First-principles data

SnW$_{3}$O$_{8}$ [R$\bar{3}$, #148] by PET-OMat-S (machine-learned potential) → lowest optical phonon at the zone centre (negative if imaginary) -528.3 cm⁻¹
In$_{2}$GaAlS$_{5}$O [Cm, #8], [010] axis strained by -3.6%, remaining dimensions unchanged by HSE06@PBE → computed band gap 1.29 eV
Sr5SnO6, sheet by r²SCAN → hole mass (harmonic mean over directions) 2.503 m_e
Ru$_{2}$IrCo [P3m1, #156], +2% equibiaxial strain in (0001) by GGA-PBE → density of states within about 0.4 eV of the Fermi level 1.070 states/eV per atom, spin polarisation near the Fermi level -8.82 %, largest spin moment on one atom 1.804 μB, energy relative to the unstrained cell 18.77 meV/atom, mean in-plane stress, positive in tension 10.70 GPa
La$_{2}$LuYO$_{6}$ [Pm, #6] by GGA-PBEsol → computed band gap 3.90 eV
TiGeO$_{4}$ [Cmmm, #65], lattice parameters set to SnGeO$_{4}$ values by GGA-PBE → lowest optical phonon at the zone centre (negative if imaginary) -168.5 cm⁻¹
ScTeCl, sheet, -1% uniaxial strain along a shortest lattice vector by HSEsol → computed smallest direct gap 3.045 eV
SnMoO$_{5}$ [Amm2, #38], pressure: 15 GPa by LDA → volume 12.6 Å³/atom
PdNiGeSi [Pm, #6], (001) biaxial strain, ε$_{∥}$ = +4.5%, ε$_{⊥}$ = 0 by GGA-PBE → density of states within about 0.2 eV of the Fermi level 0.314 states/eV per atom, energy relative to the unstrained cell 48.77 meV/atom, mean in-plane stress, positive in tension 10.78 GPa
WMo$_{2}$C$_{3}$ [P$\bar{6}$m2, #187], pressure: 3 GPa by r²SCAN → lowest optical phonon at the zone centre (negative if imaginary) 169.2 cm⁻¹
B2 PdZn [Pm$\bar{3}$m, #221] by PET-MAD-S 1.6 (machine-learned potential) (remark: without LO-TO splitting) → top optical phonon 190 cm-1
BaPbZr$_{2}$O$_{6}$ [Pmm2, #25], [001] axis strained by +3%, remaining dimensions unchanged by vdW-DF → computed band gap 3.34 eV
ferroelectric lithium tantalate, (0001) biaxial strain, ε$_{∥}$ = +3.6%, ε$_{⊥}$ = 0 by GGA-PBE → computed band gap 3.58 eV; vs experiment: unstrained LiTaO3 (R3c): band gap = 4.7 eV
CaLuScTe$_{2}$Se$_{2}$ [P2/m, #10] by GGA-PBEsol → energy of formation -1.58 eV/atom
LiCaCrF6 [P-31c], +6.75% shear strain between [1-100] and [0001] by PBE+U → largest spin moment on one atom 2.892 μB
SnSi$_{11}$ [Cm, #8], [001] axis strained by -2.25%, remaining dimensions unchanged by GFN1-xTB (tight binding) (remark: doubtful) → mean electron mass 0.40 m_e